Computed values

Crystal  Symmetry  Case  Theory  Remark  Result
gas-phase ligand exchange between WH2Cl4 and SiH4 to form WH3Cl3 and SiH3Cl  -  -  r²SCAN-D4//ωB97X-D3(BJ)  not checked against measurements  heat of reaction ΔH at 298 K -32.9 kJ mol⁻¹
ZrC  Fm-3m, no. 225  Hf-for-Zr substitution (Hf(Zr))  PBEsol on r²SCAN geometries  not checked against measurements  dissolution energy of Hf with elemental bulk Hf and Zr as reference states -0.12 eV